Computed values

| formula | case | functional | shortest distance from the molecule's Cl to the surface's Ru [Å] | shortest distance from the molecule's Hf to an inhibitor's O [Å] | height of the precursor's Hf above the undisturbed layer's top heavy atom [Å] | net Bader charge of the adsorbed molecule [e] |
|---|---|---|---|---|---|---|
| pristine Ru(0001) | HfCl4 adsorbed on a full inhibitor layer of acetylacetone (enol) (bound by Hacac → C5H7O2* + ½ H2; 2.5 per nm²), 1.57 nm² supercell | r2SCAN+rVV10 | 2.50 | 2.12 | -1.7 | -0.06 |